DFT results

diamond (C), substitutional germanium impurity, neutral charge state, defect density 1×10²⁰ cm⁻³
functional: r2SCAN + T-matrix and Boltzmann transport
remark: this method missed its lab check
κ_lat(200 K): 932 W/m-K
κ_lat(400 K): 508 W/m-K
κ_lat(600 K): 438 W/m-K

bond scission of adsorbed C2H5 that gives CH3* and CH2* on the Si-terminated (10-12) surface of TaSi2
functional: harmonic transition-state theory on RPBE//rev-vdW-DF2
remark: the surface itself rearranges
log10 of the backward rate constant in site⁻¹ s⁻¹ at 300 °C and unit coverages: -1.8

adsorbate layer of NH on Si-terminated C54-type TiSi2(111), supercell area of 1.36 nm²
functional: r2SCAN+rVV10//rev-vdW-DF2
remark: not checked against measurements; the surface itself rearranges; a forced packing, past saturation
ΔEf per adsorbate at 16.9 nm^-2 vs. NH3(g) and H2(g), mean: -0.29 eV

reaction Mo((CH3)3CN)2* → Mo(CH3C(CH2)(CH3)N)((CH3)3CN)* + H* on Si-terminated hexagonal MoSi2(10-11)
functional: RPBE//rev-vdW-DF2
remark: this method puts whole depositions too far uphill
reaction energy with each species adsorbed separately: 0.05 eV

pristine TiN(100), reaction [C2H6N]* + Mo(PhEt)2 → [C2H6N]Mo(PhEt)* + PhEt (Mo(PhEt)2 = bis(ethylbenzene)molybdenum) at a full inhibitor layer of bis(dimethylamino)dimethylsilane (bound by SiMe2(NMe2)2 → SiC4H12N* + C2H6N*; 1.1 per nm²), less one molecule per cell,, in-plane cell area 1.78 nm², pressure of the gas 10 Pa
functional: transition-state theory on optB88-vdW//r2SCAN+rVV10
remark: not checked against measurements; a structure isn't fully relaxed; from a constrained structure, not a true saddle; its electronic state is in doubt; the separated products may be too high; the true top may be higher; with estimated vibrations
log10(r_net / s⁻¹) per site at 150 °C, competing reactions neglected: -15.5
log10(r_net / s⁻¹) per site at 250 °C, competing reactions neglected: -12.9
log10(r_net / s⁻¹) per site at 350 °C, competing reactions neglected: -11.1

SiH2SiH2 adsorbed on Si-terminated Mo3Si(110)
functional: optB88-vdW//rev-vdW-DF2
remark: the same calculation in rev-vdW-DF2 missed its lab check
ΔE_form (ref. SiH4(g) and H2(g)): -1.50 eV

OZn, arsenic incorporated on the zinc sublattice, +3 charge state, 1 × 10²⁰ defects per cm³, excluding scattering by free carriers, isotropic average
functional: PBEsol (partly with r2SCAN force constants) + T-matrix and Boltzmann transport
remark: the same calculation in r2SCAN missed its lab check on dopants that give free carriers; the defect's scattering is probably a little low
lattice contribution to thermal conductivity at 300 K including boundary scattering with Lb = 20 nm: 7.10 W/m-K
lattice contribution to thermal conductivity at 300 K including boundary scattering with Lb = 100 nm: 11.6 W/m-K
lattice contribution to thermal conductivity at 300 K including boundary scattering with Lb = 1000 nm: 18.1 W/m-K

C6H7NO6²⁻ anion in an aqueous medium, singlet, protonated at amine N; ligand, in any protonation state: nitrilotriacetate
functional: ωB97M-V/SMD//B3LYP-D4 with 12 explicit outer waters
average total IAO charge on the outer-sphere water molecules: -0.70 e

amorphous InGaZnO_x (In/Ga/Zn molar ratio 1/3/2), O atom (neighbours Ga at 1.85 Å (which has 4 O), Ga at 1.85 Å (4 O), Zn at 1.89 Å (3 O); 2.84 Å from the defect) at an O vacancy (charge 0; the missing O was bonded to 2 Ga and 1 Zn; nearest metals Ga at 1.5 Å, Ga at 1.8 Å, Zn at 2.7 Å, Ga at 3.4 Å and Zn at 3.5 Å)
functional: LAK ΔSCF on r2SCAN geometries
remark: not checked against measurements; a learned potential made the glass
O 1s BE shift vs. mean O BE of the defect-free film: 0.78 eV

SZn (F-43m), cleavage along the (111) plane, cleavage between adjacent Zn and S planes spaced 2.34 Å apart
functional: r2SCAN+rVV10 on r2SCAN geometries
remark: not checked against measurements; may be of another magnetic state
σ_max of the rigid traction–separation curve (estimated at the r²SCAN peak position): 17.9 GPa

3C-SiC (F-43m) at a substitutional Te doping level of 7.6×10²⁰/cm³ (1.56% of Si sites), non-SOC calculation, ordered array of neutral impurities, host at its undoped r2SCAN lattice constants
functional: r²SCAN
remark: not checked against measurements
calculated band gap Eg of the undoped host: 1.720 eV

bare (100)-oriented silicon surface with asymmetric dimers in a primitive (2×2) pattern, F atom (in C4F6, which has no bond to the surface; bonded to C; F-C 1.35 Å; one of 4 alike) of reacted octafluorocyclobutane (split into C4F6 (with no bond to the surface) and 2 × F (on Si)), adsorbed at an areal density of 0.85/nm²
functional: r2SCAN on r2SCAN+rVV10 geometries
remark: other products may be lower
ground-state q_Bader(F): -0.66 e
Q_Bader of F (final state, incl. core-hole charge): 0.07 e
adsorbate Bader electron gain in the core-hole state (overstates charge transfer): 0.08
max–min spread in initial-state F 1s chemical shifts among like atoms: 0.41 eV

ordered InAs0.25P0.75 (P-43m), hydrogen incorporated on the phosphorus sublattice, ordered alloy, under the most favorable growth conditions for the defect, Δμ_H = -0.71 eV and Δμ_P = -0.7 eV relative to the elemental phases
functional: r2SCAN+rVV10 with HSE06 band edges
remark: not checked against measurements
energy of formation for net charge +2 with the electron chemical potential at the VBM: 1.57 eV
energy of formation for net charge +1 with the electron chemical potential at the VBM: 2.24 eV
energy of formation for net charge 0 with the electron chemical potential at the VBM: 2.40 eV
energy of formation for net charge -1 with the electron chemical potential at the VBM: 3.90 eV
energy of formation for net charge -2 with the electron chemical potential at the VBM: 5.25 eV
formation energy (EF = Eg/2): 2.40 eV

amorphous HfO2 between TiN(001) electrodes with 5.2 more O per nm², N atom (bonded to 5 Ti at 2.04 to 2.15 Å; 3.5 Å from the defect's centre; in the electrode's outer plane) at Si on Hf's site (3.1 Å into the amorphous HfO2 from the electrode's outer plane) in a stack
functional: LAK ΔSCF on r2SCAN geometries
remark: atoms' shifts narrowly missed their lab check; one small model of the interface; the stack has a lower, rebuilt form
N 1s chemical shift relative to the same atom in the absence of the defect: -0.18 eV

a 4-atom Mg cluster on W(110), lowest flat-lying form
functional: r2SCAN+rVV10
minimum Mg–Mg distance within the cluster: 3.08 Å
d_min to surface W: 2.76 Å
Σq_Bader over the cluster atoms: 4.61 e
Hirshfeld-partitioned net spin moment on the supported cluster: 0.0 Bohr magnetons
adhesion energy of the cluster to the support, without cluster relaxation energy (positive = attractive): 9.02 eV

transition state of the first step of aqueous silicon–nitrogen bond cleavage by H3PO4 in the silicon nitride model compound Si(NH2)2(OH)–NH2, 3 further explicit waters, etchant at 1 mol/L, associative path; at this point: Si-O forms and H transfer
functional: ωB97M-V/SMD//B3LYP-D4
Wiberg bond index (WBI) for the Si-N bond to the departing group: 0.88
partial charge on the central Si from IAO population analysis: 1.80 e
intrinsic atomic orbital (IAO) charge of the departing nitrogen: -1.04 e
Wiberg bond order of the Si–O bond being formed: 0.18

polar orthorhombic (Pca21) ZrO2 with Gd on 6.25% of the cation sites and compensating vacancies on 1.56% of the O sites, (111) film at -2% biaxial strain, one quasi-random Zr30Gd2O63 cell, uniform polarization reversal through the tetragonal structure
functional: r²SCAN
remark: not checked against measurements; the polar phase is strongly distorted
activation barrier for ferroelectric switching: 28.4 meV per formula unit
E_reversed − E_initial (dopants fixed in place): 22.3 meV per formula unit
spontaneous polarization Ps (half the switched charge along c): 41.6 μC/cm2

Ru(EtCp)2 adsorbed on chlorinated monoclinic HfO2(-111), with 2.3 terminal Cl and 6.9 bridging Cl per nm², associative (non-dissociative) adsorption at 0.76 nm⁻²
functional: rev-vdW-DF2//r2SCAN+rVV10
remark: not checked against measurements
adsorbate binding energy Eb (more negative = stronger binding): -0.61 eV

SiH2Cl adsorbed on a NiSi(111) surface terminated by nickel and silicon and already carrying 1.9 cyclopentadienyl ligands per square nanometer, supercell area of 1.54 nm²
functional: r2SCAN+rVV10//rev-vdW-DF2
remark: the same calculation in rev-vdW-DF2 missed its lab check on clean surfaces; the clean surface's cell may differ in width
shift in adsorption energy vs. the clean surface (positive if weaker): -0.05 eV

CH3CH(CH3)NCHCH3* → CH3CH(CH3)NCCH3* + H* on Al/Ni-terminated NiAl(110)
functional: harmonic transition-state theory on optB88-vdW//rev-vdW-DF2
remark: the same calculation in rev-vdW-DF2 missed its lab check on barriers
log10 k_fwd (s⁻¹) at 200 °C: 5.5
log10 k_fwd (s⁻¹) at 300 °C: 6.6
log10 k_fwd (s⁻¹) at 400 °C: 7.3
log10 of the backward rate constant in site⁻¹ s⁻¹ at 300 °C and unit coverages: 5.1
log10 of the reactive sticking coefficient at 300 °C: -1.8

reactant complex of the gas-phase ligand exchange Si(CH3)3(N(CH3)2) + Zn(C2H5)2 → Si(CH2CH3)(CH3)3 + Zn(N(CH3)2)(C2H5), multiplicity = 1
functional: PBE0-D3(BJ)//ωB97X-D3(BJ)
remark: not checked against measurements
enthalpy at 298 K with respect to the infinitely separated reactants: -35.8 kJ/mol

3C-CSi (F-43m), interstitial tantalum atom
functional: DD-RSH-CAM
remark: a lower state may be missing; spin-orbit coupling matters here, and is left out; less sure for a partly filled d or f shell; an unsure finite-size correction; a charge may not be stable; this method missed its lab check
(4+/5+) transition level above the valence band: 0.47 eV
(4+/5+) transition level below the conduction band: 1.97 eV

tetragonal (P4mm) BaTiO3(001) sandwiched between SrO-terminated SrRuO3(001) electrodes under short-circuit conditions, 9 cation planes thick, ending in TiO2, cubic perovskite SrRuO3 strained to fit the film, abrupt single-domain model, polarity named as it started
functional: TASK on r2SCAN+rVV10 geometries
remark: not checked against measurements; the film is so thin that its interfaces distort its middle; the film lost most of its polarization as it relaxed
out-of-plane electric field in the film (negative when opposite to the polarization): -0.6 MV/cm

gas-phase reaction MoOCl4 + Si(NH2)(OSiH3)3 → MoO(NHSi(OSiH3)3)Cl3 + HCl, second reactant: a molecular model of an amino group on oxide; surface modeled: silicon oxynitride
functional: r2SCAN-D4//ωB97X-D3(BJ)
remark: not checked against measurements; the new group bends back onto the metal, which a surface may not allow
enthalpy change from reactants to products at 298 K: -5.7 kJ/mol